Simulation summary

gold zinc tin sulfide (Au2ZnSnS4) (space group I-42m) by DFT-r2SCAN => lattice constant a 5.535 Å, lattice constant c 11.80 Å, density 6.489 g/cm³, mean distance to the nearest neighbour 2.405 Å
HgPb2SeTe2 (space group I4mm) by DFT-PBE => calculated band gap 0.00 eV
calcium mercury fluoride (CaHgF4) (space group Cmmm) by DFT-PBE => mean electron effective mass 0.61 electron masses
theta-CuAl2, under an applied pressure of 9 GPa by PBE+D3(BJ) => density of states within about 0.2 eV of the Fermi level 0.314 states/eV per atom
hafnium sulfide (HfS2), free-standing 2D crystal, +4% uniaxial strain along the shortest lattice vector by GLLB-SC => calculated smallest direct gap 2.978 eV
GeSc2Te4 (space group I-4m2) by PET-OMAD-S (machine-learned potential) (remark: without LO-TO splitting) => highest zone-center phonon frequency 216 cm⁻¹
hafnium tantalum niobium nitride (HfTa2Nb2N5) (space group I4mm), -0.75% (001) biaxial strain by DFT-PBEsol (remark: doubtful) => density of states within about 0.2 eV of the Fermi level 0.341 states/eV per atom, energy relative to the unstrained cell 3.251 meV/atom
intermetallic Fe3Co8Pd (space group P2/m), -2% (010) biaxial strain by DFT-PBEsol => lattice constant a 4.902 Å, lattice constant b 3.603 Å, lattice constant c 7.745 Å, density 9.537 g/cm³, mean distance to the nearest neighbour 2.396 Å, shortest distance from Pd to its first shell of neighbours 2.451 Å
barium tin titanium oxide (Ba2SnTiO6) (space group P4/mmm), -3% (110) biaxial strain by SevenNet-0 (machine-learned potential) => energy relative to the unstrained cell 24.91 meV/atom, mean in-plane stress, positive in tension -10.14 GPa
Fe2Co2Pd (space group I4mm) by DFT (LDA) => lattice constant a 2.700 Å, lattice constant c 15.56 Å, density 9.841 g/cm³, mean distance to the nearest neighbour 2.411 Å, shortest distance from Co to its first shell of neighbours 2.336 Å, longest distance from Co to its first shell of neighbours 2.768 Å
Zn2SeS (space group P-4m2), +1% biaxial strain in the (001) plane by DFT-PBE => lowest optical phonon at the zone centre (negative if imaginary) 70.46 cm⁻¹
intermetallic TiRuIrAl (space group P4mm) by DFT-PBE => bulk modulus 220 GPa